Computed values

ZnAl$_{2}$GeP$_{4}$ in I$\bar{4}$, no. 82 by hybrid DFT (HSE06) → calculated bandgap 1.97 eV
InSiAsO6 in P312 by r2SCAN+rVV10 → calculated bandgap 3.47 eV
Ba$_{5}$Ir$_{2}$O$_{12}$ in R$\bar{3}$m, no. 166 by DFT (r2SCAN) → calculated density 6.91 g/cm³, energy relative to the most stable decomposition products 58 meV/atom, atomisation energy per atom 5.09 eV atom⁻¹
Ga$_{2}$TeSe in Pmma, no. 51 by HSE06+D3 → formation energy -0.52 eV atom⁻¹
Cu$_{6}$BC$_{5}$N$_{2}$ in P3m1, no. 156 by r2SCAN+rVV10 → formation energy 0.01 eV atom⁻¹
AuPO3 in C2/c, interstitial H by the study of a defect (r2SCAN+rVV10, against HSE06's band edges) → defect formation energy (DFE) with E$_{F}$ at the center of the band gap, under defect-favoring growth conditions 1.59 eV
AgCdAsS3 in P4322 by DFT (r2SCAN) → mean atomic volume 21.1 Å^3/atom
anglesite (PbSO$_{4}$) in Pnma, no. 62 by DFT (r2SCAN) → E$_{ST}$(h⁺) 0.87 eV, hole polaron level depth (ε$_{pol}$ − E$_{VBM}$) 2.53 eV